Within r2SCAN+rVV10, Ti8Al2C3NO2 (space group Cm) is found to have a density of states within about 0.4 eV of the Fermi energy of 0.295 states/eV per atom.

Neutral Cd on the Yb site (14-fold site) in Yb5Cu2Cd (space group I4/mcm) (32 atoms per supercell) was studied in PBEsol (remark: doubtful: the average over energy may be far from the value at the Fermi level itself, and can even change the other way), where its density of states within about 0.4 eV of the Fermi energy equals 5.614 states/eV per atom.

Ag incorporated on the Pd sublattice (site 1 of 5) in MgVPd14 (space group P4/mmm) (1/28 substitution) was studied in MS0, where its density of states within about 0.4 eV of the Fermi energy equals 1.068 states/eV per atom, its degree of spin polarisation around EF equals 18.82 % and its maximum atom-resolved spin moment equals 1.528 μ_B.

VPt12Pd3 (space group P4/mmm) was studied in HSE06, where its density of states within about 0.4 eV of the Fermi energy equals 0.953 states/eV per atom.

A neutral Cu interstitial in Mn2ZnO6 (space group P-31m) (27-atom cell) was studied in AM05 (remark: doubtful), where its density of states within about 0.4 eV of the Fermi energy equals 0.393 states/eV per atom, its degree of spin polarisation around EF equals 78.79 %, its total spin magnetic moment of the cell equals 13.03 μ_B and its maximum atom-resolved spin moment equals 2.428 μ_B.

Within vdW-DF-cx, FeZrAs2 (space group P4/nmm) is found to have a density of states within about 0.4 eV of the Fermi energy of 0.620 states/eV per atom.

A neutral Ta interstitial in Ta2Ni5 (space group C2/c) (28-atom cell) was studied in r2SCAN+rVV10, where its density of states within about 0.4 eV of the Fermi energy equals 0.645 states/eV per atom.

Within r2SCAN, TiPtAl5 (space group P4/mmm) is found to have a density of states within about 0.4 eV of the Fermi energy of 0.445 states/eV per atom.